Calculated properties

[r2SCAN with semicore states] InGaZnO4 (amorphous, quench rate = 270 K/ps), O atom (bonded to 3 Ga and 1 Zn at 1.89 to 2.12 Å), quenched structure 8, no defects (remark: such values missed their lab check; a learned potential made the glass): quadrupole coupling C_Q of ¹⁷O = 3.12 MHz
[binary-encounter-Bethe (BEB) theory on Hartree-Fock orbitals with an ωB97M-V threshold] gaseous BCl(PH3), name: chloro(phosphine)boron (remark: not checked against measurements; a ground state's spin is unsure): electron-impact ionization rate coefficient (Maxwellian electrons, kT = 2 eV) = 3.7e-16 m³/s, electron-impact ionization rate coefficient (Maxwellian electrons, kT = 3 eV) = 2.7e-15 m³/s, electron-impact ionization rate coefficient (Maxwellian electrons, kT = 5 eV) = 1.6e-14 m³/s, electron-impact ionization rate coefficient (Maxwellian electrons, kT = 10 eV) = 7.8e-14 m³/s